Computed values

Calculations on BAsO3 (R3c) with DFT-r2SCAN yield a volume of 14 Å³/atom. Calculations on Li2P2V (No. 115) with DFT-r2SCAN (remark: the magnetic order is undecided) yield a largest atomic moment of 1.27 μB, a magnetisation of 0.13 T, a size of the spin polarisation at Fermi level of 100 % and a lead of parallel spins over the best other order of 2.9 meV per magnetic atom.